Calculated properties

r²SCAN predicts that the uranium nickel germanide UNi$_{2}$Ge$_{2}$ [I4/mmm, no. 139] has a magnetic moment per atom of 0.00 μ_B/atom.

r²SCAN+rVV10 gives the yttrium indium selenide YInSe$_{3}$ [Pnma, no. 62] a magnetic moment per atom of 0.00 μ_B/atom.

r²SCAN predicts that the strontium iridium phosphide SrIrP [P2$_{1}$3, no. 198] has a magnetic moment per atom of 0.00 μ_B/atom.

DFT-LDA gives the yttrium iridium silicide YIrSi [Pnma, no. 62] a magnetic moment per atom of 0.00 μ_B/atom.

r²SCAN predicts that Ac3N2 [R-3m] has a magnetic moment per atom of 0.00 μ_B/atom.

HSE predicts that rubidium thulium double tungstate [P$\bar{1}$, no. 2] (remark: 4f moments left out) has a magnetic moment per atom of 0.00 μ_B/atom.

r²SCAN0 predicts that yttrium orthoscandate [Pnma, no. 62] has a magnetic moment per atom of 0.00 μ_B/atom.

GGA-PBEsol predicts that BSZr$_{2}$ MAX phase has a magnetic moment per atom of 0.00 μ_B/atom.

r²SCAN gives CaRh2P2 [I4/mmm] a magnetic moment per atom of 0.00 μ_B/atom.

r²SCAN gives the zinc ruthenium oxide ZnRuO$_{4}$ [Cmmm, no. 65] a magnetic moment per atom of 0.00 μ_B/atom.

HSE06+D3 gives Br$_{5}$Cs$_{2}$NbSe [I4mm, no. 107] a magnetic moment per atom of 0.00 μ_B/atom.

r²SCAN+rVV10 predicts that the holmium osmium telluride Ho$_{4}$OsTe [P2$_{1}$/m, no. 11] (remark: 4f moments left out) has a magnetic moment per atom of 0.00 μ_B/atom.